DFT results

PBEsol+DMFT predicts that Sc2MnAgC (P4/mmm) (remark: not the ground state) has a largest lasting moment of a d shell in the paramagnet of 1.697 μB, a largest instantaneous moment of a d shell of 2.449 μB and a mass enhancement of the quasiparticles of 2.566.

PBEsol+DMFT gives CaNiN (calcium nickel nitride) (P4/mmm, tetragonal) (uniaxial strain ∥ [001]: -0.8%) a largest lasting moment of a d shell in the paramagnet of 0.154 μB, a largest instantaneous moment of a d shell of 1.021 μB and a mass enhancement of the quasiparticles of 1.436.

PBEsol+DMFT predicts that CrB-type niobium monoboride (Cmcm, orthorhombic) has a largest lasting moment of a d shell in the paramagnet of 0.000 μB, a largest instantaneous moment of a d shell of 1.683 μB and a mass enhancement of the quasiparticles of 1.070.

PBEsol+DMFT predicts that PdAgNi8La4Sb6 (I-42m, tetragonal) has a largest lasting moment of a d shell in the paramagnet of 0.084 μB, a largest instantaneous moment of a d shell of 0.965 μB and a mass enhancement of the quasiparticles of 1.284.

PBEsol+DMFT gives AuMn5 (Cmmm, orthorhombic) a largest lasting moment of a d shell in the paramagnet of 3.656 μB and a largest instantaneous moment of a d shell of 3.777 μB.

PBEsol+DMFT predicts that Ni2Pt3Ir2 (R3m, rhombohedral) has a largest lasting moment of a d shell in the paramagnet of 0.355 μB, a largest instantaneous moment of a d shell of 1.044 μB and a mass enhancement of the quasiparticles of 1.324.

PBEsol+DMFT gives Pd7V5 (C2/m, monoclinic) a largest lasting moment of a d shell in the paramagnet of 0.811 μB, a largest instantaneous moment of a d shell of 2.138 μB and a mass enhancement of the quasiparticles of 1.557.

PBEsol+DMFT predicts that CuV2O6 (copper metavanadate) (P-1, triclinic) has a largest lasting moment of a d shell in the paramagnet of 0.775 μB and a largest instantaneous moment of a d shell of 1.451 μB.

PBEsol+DMFT gives MnFeS3 (P2_1/m, monoclinic) a largest lasting moment of a d shell in the paramagnet of 2.383 μB and a largest instantaneous moment of a d shell of 2.831 μB.

PBEsol+DMFT predicts that anhydrous copper nitroprusside (CuFeC5N6O) (+1.6% biaxial strain parallel to (110), zero out-of-plane strain) has a largest lasting moment of a d shell in the paramagnet of 0.769 μB and a largest instantaneous moment of a d shell of 1.522 μB.

PBEsol+DMFT predicts that Mn2KBr7 (Cmmm, orthorhombic) (remark: not the ground state) has a largest lasting moment of a d shell in the paramagnet of 4.214 μB and a largest instantaneous moment of a d shell of 4.304 μB.

PBEsol+DMFT gives NbHfSeTe3 (Pm, monoclinic) a largest lasting moment of a d shell in the paramagnet of 0.289 μB, a largest instantaneous moment of a d shell of 1.775 μB and a mass enhancement of the quasiparticles of 1.153.